{"formula": "V_O in amorphous In-Ga-Sn-O (In:Ga:Sn = 1:1:1 at. ratio)", "case": "12 sites able to capture electrons sampled, E_F − E_CBM = 0", "xc": "DFT-HSE06", "remark": "a learned potential made the glass; not checked against measurements", "fraction of sites for which q = +2 is the stable charge state [%]": 75, "fraction of sites for which q = 0 is the stable charge state [%]": 25}
{"formula": "V_O in amorphous In-Hf-Zn-O (In:Hf:Zn = 3:1:2 at. ratio)", "case": "20 sites able to capture electrons sampled, E_F − E_CBM = 0", "xc": "HSE06 (relaxed in HSE06)", "remark": "a learned potential made the glass; not checked against measurements", "fraction of sites for which q = +2 is the stable charge state [%]": 60, "fraction of sites for which q = 0 is the stable charge state [%]": 40}